Computed values

Q: What does PBE give for Cu₃FeS₈ (R-3)?
A: The volume is 15.5 Å³ per atom.

Q: What does PBE give for Ta7C6 (R-3)?
A: The volume is 12.0 Å³ per atom.

Q: What does PBE give for Li₂ZnGe₃ (P6₃mc)?
A: The formation energy is -0.21 eV per atom.

Task: estimate the r2SCAN result for Cs₂Ni₃S₂ (R-3m).
Answer: volume 28.6 Å³ per atom